HSE06 ΔSCF on r²SCAN+rVV10 geometries gives a C atom (in C8H21HfO4; bonded to 3 H and C; C-C 1.52 Å; one of 2 alike) of reacted Hf(OEt)4 (turned into C8H21HfO4 (with H from the slab, on O)) on α-cristobalite SiO2(101) surface with 4.9 single silanol groups per nm² (surface coverage 0.61 nm⁻²) (remark: its lab check passed, but had no case like this; other products may be lower) a core-level C 1s binding energy (from the vacuum level of the adsorbate-free surface, calibrated to one measured line) of 289.77 eV.